compound  case  theory  remark  result
clean α-Al2O3(0001)  surface Al atom (bonded to 3 O, and to N of the adsorbate; 0.3 Å above the adsorbate-free surface's top heavy atom; one of 2 alike) beside reacted ZrCp(NMe2)3 (split into C6H18N3Zr (on Al and O) and C5H5 (on Al)), areal coverage of 0.73 per square nanometer  HSE06 ΔSCF on r2SCAN+rVV10 geometries  its lab check passed, but had no case like this; its calibration, in a metal, may not carry over; other products may be lower  binding energy Eb of the aluminum 2p3/2 level with respect to the vacuum level of the surface without adsorbates (calibrated to one measured line) 78.12 eV
α-cristobalite SiO2(101) with 4.9 single silanols per nm²  reaction O-H* + SiMe2(NMe2)2 → O-SiMe(NMe2)2* + CH4 (first ligand exchange), 1.63 nm² cell  transition-state theory on rev-vdW-DF2//r2SCAN+rVV10  r2SCAN+rVV10 missed its lab check on barriers  log10 k (s⁻¹) for barrier crossing from the adsorbed state, 100 °C -12.8; log10 k (s⁻¹) for barrier crossing from the adsorbed state, 200 °C -7.3; log10 k (s⁻¹) for barrier crossing from the adsorbed state, 300 °C -3.7; log10 k (s⁻¹) for barrier crossing from the adsorbed state, 400 °C -1.2